Simulation summary

Compound & Space group & Case & Theory & Electronic density of states near the Fermi level (within about 0.2 eV) [states/eV per atom] \\
\hline
CuZr$_{2}$ intermetallic & No. 139 & (110) surface plane, slab thickness = 6.8 Å & GGA-PBEsol & 1.360 \\
SnHfS$_{2}$Se$_{2}$ & No. 12 & 2D sheet, 1 layer thick & DFT-LDA & 0.173 \\